vapor-phase oxidative addition (OA) step IrCl(CO)2 + CH4 → IrH(CH3)Cl(CO)2 by r²SCAN-D4//ωB97X-D3(BJ) (remark: the same calculation in ωB97M-V missed its lab check on activation energies) → enthalpic barrier at 298 K from infinitely separated reactants along the singlet reaction path 33.4 kJ/mol